Calculated properties

At the PW91 level, AgIn (P4/mmm, #123) shows a density of states within about 0.2 eV of the Fermi level of 0.333 states/eV per atom and a mean Fermi velocity of 11.72 10⁵ m/s.

According to SCAN, BiMoN3 (P4mm, #99) has a density of states within about 0.2 eV of the Fermi level of 0.117 states/eV per atom.